When gaseous TiCl2(OEt) (name: dichloro(ethoxo)titanium) is calculated with ωB97M-V//ωB97X-D3(BJ) (remark: not checked against measurements), the vertical ionization energy is 8.55 eV, the ionization energy (adiabatic) is 8.22 eV, the EA_ad is 1.38 eV and the vertical detachment energy (VDE) of the anion is 1.82 eV.
When gaseous SnF3Br (name: bromotrifluorotin) is calculated with r2SCAN-D4//ωB97X-D3(BJ) (remark: not checked against measurements), the vertical ionization energy is 12.12 eV, the ionization energy (adiabatic) is 11.58 eV, the vertical electron affinity (VEA) is 1.46 eV, the EA_ad is 2.67 eV and the vertical detachment energy (VDE) of the anion is 3.80 eV.
When gaseous Zr(OtBu)3 (name: tris(tert-butoxo)zirconium) is calculated with B2GP-PLYP-D3(BJ)//ωB97X-D3(BJ) (remark: not checked against measurements), the vertical ionization energy is 5.71 eV, the ionization energy (adiabatic) is 5.47 eV, the vertical electron affinity (VEA) is 0.27 eV, the EA_ad is 0.33 eV and the vertical detachment energy (VDE) of the anion is 0.36 eV.
When gaseous Ga(O)H (name: hydridooxogallium) is calculated with PBE0-D3(BJ)//ωB97X-D3(BJ) (remark: not checked against measurements), the vertical ionization energy is 9.94 eV, the ionization energy (adiabatic) is 9.71 eV, the EA_ad is 0.79 eV and the vertical detachment energy (VDE) of the anion is 1.71 eV.
When gaseous Ga(O2CH)3 (name: tris(formato)gallium) is calculated with r2SCAN-D4//ωB97X-D3(BJ) (remark: not checked against measurements), the vertical ionization energy is 10.54 eV, the ionization energy (adiabatic, cation rearranged) is 10.08 eV, the adiabatic electron affinity (rearranged anion) is 1.04 eV and the anion vertical detachment energy (after anion rearrangement) is 3.46 eV.
When gaseous Ru(allyl)I (name: (allyl)iodoruthenium) is calculated with r2SCAN-D4//ωB97X-D3(BJ) (remark: not checked against measurements), the vertical ionization energy is 7.73 eV and the EA_ad is 1.78 eV.
We ran B2GP-PLYP-D3(BJ)//ωB97X-D3(BJ) on gaseous Mo(CO)4(PF3) (name: tetracarbonyl(trifluorophosphine)molybdenum) (remark: not checked against measurements) and found that its vertical ionization energy is 8.74 eV, its ionization energy (adiabatic) is 8.46 eV, its vertical electron affinity (VEA) is 1.88 eV, its EA_ad is 2.16 eV and its vertical detachment energy (VDE) of the anion is 2.42 eV.
We ran B2GP-PLYP-D3(BJ)//ωB97X-D3(BJ) on gaseous AlMe2(GeH3) (name: (germyl)dimethylaluminium) (remark: not checked against measurements) and found that its vertical ionization energy is 9.12 eV, its ionization energy (adiabatic) is 8.25 eV, its EA_ad is 0.46 eV and its vertical detachment energy (VDE) of the anion is 1.23 eV.
We ran ωB97M-V//ωB97X-D3(BJ) on gaseous ZrCp(OH)2 (name: (cyclopentadienyl)dihydroxozirconium) (remark: not checked against measurements) and found that its vertical ionization energy is 5.97 eV and its ionization energy (adiabatic) is 5.91 eV.
When gaseous WO2F (name: fluorodioxotungsten) is calculated with B2GP-PLYP-D3(BJ)//ωB97X-D3(BJ) (remark: not checked against measurements), the vertical ionization energy is 10.12 eV, the ionization energy (adiabatic) is 9.58 eV, the vertical electron affinity (VEA) is 2.30 eV, the EA_ad is 2.49 eV and the vertical detachment energy (VDE) of the anion is 2.60 eV.
When gaseous AlMe(nPr) (name: methyl(propyl)aluminium) is calculated with CCSD(T)//ωB97X-D3(BJ) (remark: not checked against measurements), the vertical ionization energy is 6.81 eV, the vertical electron affinity (VEA) is 0.67 eV, the EA_ad is 1.07 eV and the vertical detachment energy (VDE) of the anion is 1.27 eV.
We ran B2GP-PLYP-D3(BJ)//ωB97X-D3(BJ) on gaseous POBr3 (name: tribromooxophosphorus) (remark: not checked against measurements) and found that its vertical ionization energy is 11.27 eV, its ionization energy (adiabatic) is 10.69 eV, its vertical electron affinity (VEA) is 0.97 eV, its EA_ad is 2.26 eV and its vertical detachment energy (VDE) of the anion is 3.33 eV.
We ran B2GP-PLYP-D3(BJ)//ωB97X-D3(BJ) on gaseous GeHI3 (name: triiodogermane) and found that its vertical ionization energy is 9.45 eV.
We ran ωB97M-V//ωB97X-D3(BJ) on gaseous CF2=CH (name: 2,2-difluorovinyl radical) (remark: not checked against measurements) and found that its vertical ionization energy is 10.55 eV, its vertical electron affinity (VEA) is 1.29 eV and its vertical detachment energy (VDE) of the anion is 2.61 eV.
When gaseous Ru(Me-amd)2(CO)2 (name: dicarbonylbis(N,N'-dimethylacetamidinato)ruthenium) is calculated with B2GP-PLYP-D3(BJ)//ωB97X-D3(BJ) (remark: not checked against measurements), the vertical ionization energy is 7.25 eV, the ionization energy (adiabatic) is 6.98 eV, the EA_ad is 0.29 eV and the vertical detachment energy (VDE) of the anion is 2.18 eV.
We ran B2GP-PLYP-D3(BJ)//ωB97X-D3(BJ) on gaseous GeEt3Cl (name: chlorotriethylgermane) (remark: not checked against measurements) and found that its vertical ionization energy is 9.64 eV and its ionization energy (adiabatic) is 8.82 eV.